Calculated properties

Task: estimate the r2SCAN+rVV10 result for CsZnPS4 [P21/m].
Answer: average Bader volume per Cs atom 37.2 Å³, average Bader volume per Zn atom 13.8 Å³, average Bader volume per P atom 10.2 Å³ and average Bader volume per S atom 31.4 Å³

Task: estimate the r2SCAN+U+rVV10 result for the cerium manganese iodide CeMnI6 [P-31m].
Answer: average Bader volume per Ce atom 20.2 Å³, average Bader volume per Mn atom 13.5 Å³ and average Bader volume per I atom 48.4 Å³